Calculated properties

formula	symmetry	theory	result
rhombohedral Ga3Co4Mn	R-3m, #166	r²SCAN	Drude plasma energy ħΩ_p 3.52 eV; rms Fermi velocity ⟨v_F²⟩^(1/2) 3.62 ×10⁵ m/s; ρλ 16.7 ×10⁻¹⁶ Ω m²; ωp,min 0.97 eV; largest principal plasma frequency 4.25 eV; product of bulk resistivity and mean free path (ρ0λ) along the optimal axis 11.4 ×10⁻¹⁶ Ω m²
rhombohedral Y8PTe4Se3	R-3m, #166	r2SCAN+rVV10	hyperbolic window width 0.63 eV; interband ε2 averaged over 800–2500 nm 20
orthorhombic C2H8Cl2MnN4O2	Iba2, #45	r2SCAN+rVV10	average QTAIM charge of Mn 1.50 e; average QTAIM charge of C 2.04 e; average QTAIM charge of O -1.31 e; average QTAIM charge of N -1.32 e; average QTAIM charge of H 0.48 e; average QTAIM charge of Cl -0.76 e
AgInZrS4	Imma	r²SCAN	calculated band gap 0.91 eV